Calculated properties

the Ni$_4$Pd (001) surface in C2/m, monoclinic (film thickness 10.6 Å) was studied in SevenNet-l3i5 (machine-learned potential), where its surface energy per unit area equals 2.4 J m-2. Neutral Zn on the Pt site in ZnCu$_5$Pt$_2$ in Pbam, orthorhombic (32-atom host supercell, chemical potentials taken from the elemental phases) was studied in HSE06 (remark: doubtful: it includes the strain energy of another functional's geometry), where its energy of formation equals 0.9 eV. Within r2SCAN+SOC, neutral Cu on the Ti site (6-fold site) in CuTi$_{10}$Sb$_5$ in C2, monoclinic (32-atom host supercell, chemical potentials taken from the elemental phases) (remark: doubtful: it includes the strain energy of another functional's geometry) is found to have an energy of formation of 1.5 eV. Within LDA, HfZr7S4 in C2/m (close pair) is found to have a DOS within ~0.4 eV of E$_F$ of 0.588 states/eV per atom.